Task: estimate the BLYP result for YZrNi4Al2 (space group P-6m2) (on the lattice of ScZrNi4Al2).
Answer: calculated electronic band gap 0.0 eV